compound & space group & system & method & result \\
\hline
HfVSi & P4/nmm & - & MS-B86bl & electronic density of states near the Fermi level (within about 0.2 eV) 0.435 states/eV per atom \\
In$_2$Ca & R-3m, no. 166 & - & SCAN & electronic density of states near the Fermi level (within about 0.2 eV) 0.372 states/eV per atom; mean Fermi speed 8.039 10⁵ m/s \\
Li$_2$Pt$_3$Ti & Cmmm, no. 65 & cell parameters taken from TiPt$_3$Au$_2$ & HISS+SOC & electronic density of states near the Fermi level (within about 0.2 eV) 0.305 states/eV per atom \\
InPd$_6$Mn & P4/mmm, no. 123 & - & MS2 & electronic density of states near the Fermi level (within about 0.2 eV) 0.770 states/eV per atom; spin polarisation near the Fermi level -16.08 %; largest on-site spin moment 3.996 μB \\